Calculated properties

trigonal ordered AlP0.5As0.5 (space group P3m1, trigonal)
functional: DFT (PBE)
direction-averaged hole mass m_h (harmonic mean): 0.364 m_e

monoclinic ordered Hg0.375Zn0.625S (space group Pm, monoclinic), uniaxial [010] strain of +2%
functional: DFT-LDA
direction-averaged hole mass m_h (harmonic mean): 0.264 m_e
total energy per atom referenced to zero strain: 1.673 meV per atom
stress along the uniaxial loading direction (positive for tension): 1.347 GPa

orthorhombic BiCl2CuSe (space group Cmcm, orthorhombic), at the lattice parameters of CuBiSCl2
functional: MS2
remark: doubtful
direction-averaged hole mass m_h (harmonic mean): 1.134 m_e

ScYN2 (space group P4/mmm)
functional: LAK
direction-averaged hole mass m_h (harmonic mean): 0.381 m_e

rhombohedral tin magnesium oxide Sn3MgO4 (space group R3m, rhombohedral)
functional: DFT-LDA
direction-averaged hole mass m_h (harmonic mean): 0.487 m_e

orthorhombic Al2Ga3P2Sb3 (space group Imm2, orthorhombic)
functional: DFT (PBEsol)
remark: doubtful: the gap is so narrow that the bands may be inverted
direction-averaged hole mass m_h (harmonic mean): 0.129 m_e

KSrCO3F (space group P-6m2), +3% uniaxial strain along [0001]
functional: DFT (PBEsol)
remark: doubtful
direction-averaged hole mass m_h (harmonic mean): 1.762 m_e

monoclinic lithium indium gallium oxide Li2InGaO4 (space group C2/m, monoclinic)
functional: vdW-DF
remark: doubtful
direction-averaged hole mass m_h (harmonic mean): 1.335 m_e

trigonal ordered Ge0.125Si0.875C (space group P3m1, trigonal), uniaxial [0001] strain of -0.75%
functional: GFN1-xTB (tight binding)
direction-averaged hole mass m_h (harmonic mean): 0.891 m_e
total energy per atom referenced to zero strain: 0.848 meV per atom
stress along the uniaxial loading direction (positive for tension): -3.167 GPa

orthorhombic ordered Ga0.75Al0.25P (space group Amm2, orthorhombic), under 3 GPa
functional: rSCAN
direction-averaged hole mass m_h (harmonic mean): 0.261 m_e

BaPbZr2O6 (space group Cm)
functional: DFT (PBEsol)
remark: doubtful
direction-averaged hole mass m_h (harmonic mean): 1.634 m_e

rhombohedral zinc silicon nitride (space group R3m, rhombohedral)
functional: PBE+D3(BJ)
direction-averaged hole mass m_h (harmonic mean): 0.576 m_e

triclinic N2OZr2 (space group P1, triclinic), uniaxial [001] strain of -1.5%
functional: DFT (PBEsol)
remark: doubtful
direction-averaged hole mass m_h (harmonic mean): 0.882 m_e

hexagonal ClFPb (space group P63/mmc, hexagonal), +1% [0001] uniaxial strain, lateral dimensions fixed
functional: SCAN
direction-averaged hole mass m_h (harmonic mean): 0.899 m_e
total energy per atom referenced to zero strain: 0.055 meV per atom
stress along the uniaxial loading direction (positive for tension): 0.482 GPa

orthorhombic cesium gold silver chloride CsAuAgCl3 (space group Ama2, orthorhombic), (001) plane strained biaxially by +3.6%
functional: BLYP
direction-averaged hole mass m_h (harmonic mean): 4.180 m_e

β-indium monoselenide, (0001) plane strained biaxially by -1.5%
functional: DFT-LDA
direction-averaged hole mass m_h (harmonic mean): 0.152 m_e
total energy per atom referenced to zero strain: 3.449 meV per atom
direction-averaged in-plane stress σ_ip (positive for tension): -1.343 GPa
expt.: unstrained InSe (hexagonal): hole mass = 0.5 m_e (in the basal plane)

orthorhombic barium strontium zirconium oxide Ba3SrZr2O8 (space group Amm2, orthorhombic)
functional: DFT (PBE)
remark: doubtful
direction-averaged hole mass m_h (harmonic mean): 1.533 m_e

tetragonal CaFMgN (space group I-4m2, tetragonal)
functional: PBE+rVV10L
direction-averaged hole mass m_h (harmonic mean): 0.898 m_e

monoclinic aluminum tantalum bismuth oxide Al2TaBiO8 (space group P2, monoclinic)
functional: r²SCAN+rVV10
remark: doubtful
direction-averaged hole mass m_h (harmonic mean): 2.172 m_e

tetragonal La3N3O4Si2 (space group I-4m2, tetragonal)
functional: DFT (PBEsol)
direction-averaged hole mass m_h (harmonic mean): 1.066 m_e

CdS (space group P63mc)
functional: DFT (PBEsol)
direction-averaged hole mass m_h (harmonic mean): 0.292 m_e
expt.: CdS (wurtzite, zincblende): hole mass = 0.8 m_e (300 K)

monoclinic ordered Ge0.75Si0.25O2 (space group P2/m, monoclinic), (100) plane strained biaxially by -1%
functional: DFT-LDA
direction-averaged hole mass m_h (harmonic mean): 1.275 m_e

trigonal Se2TeZn3 (space group P3m1, trigonal)
functional: DFT (PBEsol)
direction-averaged hole mass m_h (harmonic mean): 0.229 m_e

trigonal indium gallium aluminum nitride In2GaAlN4 (space group P3m1, trigonal), (0001) plane strained biaxially by -1%
functional: MS2
direction-averaged hole mass m_h (harmonic mean): 0.279 m_e

trigonal ordered MoS0.5Se1.5 (space group P-3m1, trigonal), (0001) in-plane biaxial strain of +1.5%, no out-of-plane cell relaxation
functional: r²SCAN+rVV10
direction-averaged hole mass m_h (harmonic mean): 0.899 m_e

PbSrTi2O6 (space group P4mm)
functional: DFT (PBE)
remark: doubtful
direction-averaged hole mass m_h (harmonic mean): 1.553 m_e

rhombohedral indium scandium oxide InSc3O6 (space group R-3, rhombohedral)
functional: DFT (PBEsol)
remark: doubtful
direction-averaged hole mass m_h (harmonic mean): 1.642 m_e

monoclinic silica (space group C2/c, monoclinic), uniaxial [010] strain of -3%
functional: DFT (PBEsol)
remark: doubtful
direction-averaged hole mass m_h (harmonic mean): 3.102 m_e

orthorhombic Ge3O9SnZr2 (space group Cmmm, orthorhombic), under 12 GPa
functional: vdW-DF-C09
remark: doubtful
direction-averaged hole mass m_h (harmonic mean): 1.431 m_e

tetragonal I2Li4PbSe2 (space group P4/mmm, tetragonal)
functional: DFT-LDA
direction-averaged hole mass m_h (harmonic mean): 0.961 m_e

monoclinic CdS3Se3Zn5 (space group Cm, monoclinic)
functional: DFT (PBEsol)
direction-averaged hole mass m_h (harmonic mean): 0.319 m_e

In2GeSiO7 (space group Cm), -3% biaxial strain in the (001) plane
functional: PBE+D3
direction-averaged hole mass m_h (harmonic mean): 1.808 m_e